First-principles data

## BeZnSeTe (P3m1)
LDA results
hole effective mass (harmonic mean over directions): 0.322 m₀